DFT results

Ca$_{3}$In$_{3}$Mg$_{2}$ in Immm, (010) surface, slab thickness = 4.9 Å
functional: LDA
work function: 1.95 eV